Calculated properties

DD-PBE0 on HSE06 geometries predicts that zinc at the titanium position in rutile titanium(IV) oxide (charge -1, spin 1/2, about Cs symmetry, nucleus: Zn with 6 O at 2.05 to 2.11 Å, part of the defect, 2.11 Å from the atom with the most spin) (remark: this charge is never the stable one; the isotropic part lacks core polarization) has an a_iso(⁶⁷Zn) of -10.1 MHz and a b(⁶⁷Zn) (hyperfine convention A∥ = a + 2b) of -0.63 MHz. hybrid DFT (HSE06) gives the carbon-zinc pair (C(N)–Zn(Al)) in aluminium nitride (charge -1, spin 1/2, about C3v symmetry, nucleus: Zn with 3 N at 2.00 Å and 1 C at 2.12 Å, part of the defect, 2.12 Å from the atom with the most spin) (remark: the isotropic part lacks core polarization) an a_iso(⁶⁷Zn) of 10.2 MHz and a b(⁶⁷Zn) (hyperfine convention A∥ = a + 2b) of 14.2 MHz.